Computed values

DFT (r2SCAN) gives oxygen vacancy near the a-ZrO2/a-Al2O3 interface (3.2 Å into the amorphous ZrO2 from interface 1, at a site bonded to 3 Zr) (remark: one site in one model; the glass itself may hold the carrier; a lower structure may be missing; the same calculation in HSE06 missed its lab check) a transition level above valence band of amorphous ZrO2 (+2/0) of 3.66 eV.